## δ-Al3Pd2, lead atom occupying an aluminum lattice site (11-fold site), 1 in every 27 substituted
rev-vdW-DF2 results
density of states within about 0.4 eV of the Fermi level: 0.240 states/eV per atom

## NiCo3 (space group I4/mmm)
r²SCAN+rVV10 results
density of states within about 0.4 eV of the Fermi level: 0.815 states/eV per atom
spin polarisation near the Fermi level: -68.01 %
largest spin moment on one atom: 1.978 μB

## Zn3AuSr (space group I4mm), neutral interstitial boron atom, 25-atom simulation cell
GGA-PBEsol results
density of states within about 0.4 eV of the Fermi level: 0.456 states/eV per atom

## Ti3Ge (space group Pm-3n), zinc atom occupying a germanium lattice site, 1 in every 8 substituted
HSE06 results
density of states within about 0.4 eV of the Fermi level: 0.994 states/eV per atom

## PtRuO4 (space group P2_1/c)
GGA-PBEsol results
density of states within about 0.4 eV of the Fermi level: 0.479 states/eV per atom
shear modulus (Hill average): 88.36 GPa
Young's modulus (Hill average): 238.8 GPa
Poisson's ratio (Hill average): 0.351
longitudinal speed of sound in a polycrystal: 6.380 km/s
transverse speed of sound in a polycrystal: 3.056 km/s

## Sn2Co4YGe4 (space group I-42m)
GGA-PBEsol results
density of states within about 0.4 eV of the Fermi level: 0.518 states/eV per atom
shear modulus (Hill average): 68.30 GPa
Young's modulus (Hill average): 175.6 GPa
elastic constant C11: 254.6 GPa
elastic constant C12: 59.23 GPa
elastic constant C13: 89.44 GPa

## ZrCuP2 (space group P4/nmm), manganese atom occupying a copper lattice site, 1 in every 8 substituted
r²SCAN results
density of states within about 0.4 eV of the Fermi level: 0.299 states/eV per atom
spin polarisation near the Fermi level: -14.94 %
net spin moment of the cell: 3.189 μB
largest spin moment on one atom: 3.223 μB

## ZrCo2Si2 (space group I4/mmm), vanadium atom occupying a zirconium lattice site, 1 in every 5 substituted
HSE12s results
remark: doubtful: it relaxed to a cell whose proportions differ from the given one's by over 8%
density of states within about 0.4 eV of the Fermi level: 0.324 states/eV per atom
spin polarisation near the Fermi level: -19.95 %
net spin moment of the cell: 18.22 μB
largest spin moment on one atom: 2.429 μB

## MoW4TaN6 (space group P3m1)
r²SCAN+D3(BJ) results
density of states within about 0.4 eV of the Fermi level: 0.637 states/eV per atom

## 1T-VSe2, antimony atom occupying a selenium lattice site, 1 in every 18 substituted
LDA results
density of states within about 0.4 eV of the Fermi level: 0.752 states/eV per atom
spin polarisation near the Fermi level: 3.50 %
net spin moment of the cell: 3.667 μB
largest spin moment on one atom: 0.798 μB

## Mo3WTa (space group I4mm), niobium atom occupying a tungsten lattice site, 1 in every 5 substituted
GGA-PBEsol results
density of states within about 0.4 eV of the Fermi level: 0.443 states/eV per atom

## CuSrGe (space group P2_13)
GGA-PBEsol results
remark: doubtful: the average over energy may be far from the value at the Fermi level itself, and can even change the other way
density of states within about 0.4 eV of the Fermi level: 0.477 states/eV per atom

## NbSe2 (space group P6_3/mmc), platinum atom occupying a niobium lattice site (site 2 of 2), 1 in every 16 substituted
rVV10 results
density of states within about 0.4 eV of the Fermi level: 0.557 states/eV per atom

## Pt7Sb (space group Fm-3m)
r²SCAN results
density of states within about 0.4 eV of the Fermi level: 0.956 states/eV per atom

## Y2Fe2CSn2 (space group C2/m), ruthenium atom occupying an iron lattice site, 1 in every 8 substituted
HSE06 results
density of states within about 0.4 eV of the Fermi level: 0.384 states/eV per atom

## CuCa3N2O (space group P4/mmm)
PBEsol+U results
density of states within about 0.4 eV of the Fermi level: 0.447 states/eV per atom

## Y3NiPtAg3 (space group P-62c)
r²SCAN results
density of states within about 0.4 eV of the Fermi level: 0.583 states/eV per atom
energy of mixing from Y3Pt2Ag3 and Y3Ni2Ag3 in the P-62m structure: 4.572 meV/atom

## Ni3PdFe5Mn (space group P4mm)
PBEsol+SOC results
density of states within about 0.4 eV of the Fermi level: 1.000 states/eV per atom
largest spin moment on one atom: 2.973 μB
largest orbital moment on one atom, in size: 0.061 μB

## Ir6Te15Se (space group P-1), far pair
r²SCAN results
density of states within about 0.4 eV of the Fermi level: 0.313 states/eV per atom
interaction energy of the pair (negative for attraction): 0.017 eV

## TiS (space group P6_3/mmc), selenium atom occupying a sulfur lattice site, 4.17% Se doping
MS-PBEl results
density of states within about 0.4 eV of the Fermi level: 0.581 states/eV per atom

## Ni2RhHf (space group P4/mmm), neutral rhodium vacancy, 32-atom simulation cell
GGA-PBEsol results
density of states within about 0.4 eV of the Fermi level: 0.837 states/eV per atom
net spin moment of the cell: 0.001 μB
largest spin moment on one atom: 0.000 μB

## Ti (space group C2/m), substitutional tantalum (site 1 of 2), 1 in every 36 substituted
GGA-PBEsol results
density of states within about 0.4 eV of the Fermi level: 1.427 states/eV per atom

## TaNb7AsP7 (space group P2)
HSE03 results
density of states within about 0.4 eV of the Fermi level: 0.173 states/eV per atom

## GaY2Ge2 (space group C2/m)
optPBE-vdW results
density of states within about 0.4 eV of the Fermi level: 0.483 states/eV per atom

## AuCoIr2La6 (space group R3)
r²SCAN+SOC results
density of states within about 0.4 eV of the Fermi level: 0.786 states/eV per atom

## Ru7Hf4Ge6 (space group Im-3m), neutral ruthenium-on-hafnium antisite, 34-atom simulation cell
r²SCAN+SOC results
density of states within about 0.4 eV of the Fermi level: 0.612 states/eV per atom

## AlAg3Au4 (space group P4/mmm), neutral aluminum vacancy, 32-atom simulation cell
GGA-PBEsol results
density of states within about 0.4 eV of the Fermi level: 0.272 states/eV per atom

## SnNi2Lu2 (space group P4/mbm)
HSE06 results
density of states within about 0.4 eV of the Fermi level: 0.375 states/eV per atom

## Mg2VO4 (space group Fd-3m), Fe substituting for V, 1 in 4
r²SCAN results
remark: doubtful: this method may have relaxed the cell to another structure than the given one
density of states within about 0.4 eV of the Fermi level: 0.206 states/eV per atom

## BiCu2O4 (space group C2/c), lead atom occupying a bismuth lattice site, 1 in every 4 substituted
GGA-PBEsol results
remark: doubtful: it relaxed to a cell whose proportions differ from the given one's by over 8%
density of states within about 0.4 eV of the Fermi level: 0.476 states/eV per atom
largest spin moment on one atom: 0.000 μB
spin polarisation near the Fermi level: 6.15 %

## Al3Ta5 (space group Fmmm)
HSE03 results
density of states within about 0.4 eV of the Fermi level: 0.416 states/eV per atom

## A15 Nb3Ge (space group Pm-3n), magnesium atom occupying a niobium lattice site, 4.17% Mg doping
HISS results
density of states within about 0.4 eV of the Fermi level: 0.637 states/eV per atom